NaAgCu2Zr2S6 (Amm2), 1 + 1 superlattice / r2SCAN / mean distance from Ag to its 6 nearest neighbours: 2.919 Å
Sr2Pd4ZnGe3 (P-4m2) / PBEsol / theoretical band gap: 0.00 eV
cubic CaSiO3 perovskite / LDA / hole mass (harmonic mean over directions): 0.857 m_e
TiNbCu4Al2 (P4/mmm, #123), 1 + 1 superlattice / r2SCAN / density: 6.809 g/cm³ / mean distance to the nearest neighbour: 2.574 Å / lattice constant a: 2.856 Å / lattice constant c: 13.42 Å / mean distance from Ti to its 12 nearest neighbours: 2.759 Å / mean distance from Nb to its 12 nearest neighbours: 2.795 Å